the Ti-Mo-Ni-Pt compound Ti₈Mo₂NiPt (No. 139) (+1.5% equibiaxial strain in (100)) was studied in DFT-PBEsol, where its density of states N(E) averaged over approximately EF ± 0.4 eV equals 1.290 states/eV per atom, its elastic strain energy equals 4.186 meV per atom and its mean biaxial stress (tension positive) equals 2.796 GPa.
Within HISS+SOC, CaBiS3 (C2/m) (on the lattice of CaBiSe3) is found to have a theoretical band gap of 1.92 eV.
Ga₂AlBP₄ (No. 38) was studied in r2SCANh, where its atomic volume equals 18.0 Å³/atom.
MgAl₂TiO₆ (magnesium aluminum titanium oxide) (No. 146) was studied in PBEsol+DMFT, where its largest lasting magnetic moment of any d shell in the paramagnetic regime equals 0.042 Bohr magnetons and its max. instantaneous d moment equals 1.156 Bohr magnetons.
Within hybrid DFT (HSE06), FrCsAgGaF₆ (No. 216) (remark: doubtful: it includes the strain energy of another functional's geometry) is found to have an alloy formation enthalpy from the Fm3̄m parent compounds Fr₂AgGaF₆ and Cs₂AgGaF₆ of 0.710 meV per atom.
Ga₄P₂BiSb (No. 115) was studied in hybrid DFT (HSE06), where its CBM effective mass equals 0.04 mₑ.
Within DFT (r2SCAN), the Ba-Cu-In compound BaCuIn (No. 187) is found to have a density of states N(E) averaged over approximately EF ± 0.2 eV of 0.693 states/eV per atom, a mean carrier speed at the Fermi energy of 5.303 10⁵ m/s, a free-carrier plasma energy averaged over all directions of 4.630 eV, an ab-plane unscreened plasma frequency of 4.746 eV, an intraband plasma frequency ωp (E ∥ c) of 4.388 eV and a ρ × λ (directional average) of 15.08 10⁻¹⁶ Ω m².
Within DFT (r2SCAN), TiRhAg2 (I4/mmm) (at 4.5 GPa) is found to have a theoretical band gap of 0.00 eV.